Calculated properties

Crystal	Symmetry	Functional	HSE06 starting-point band gap for G0W0 [eV]
SrNi4O8	R-3m	DFT (HSE06)	1.66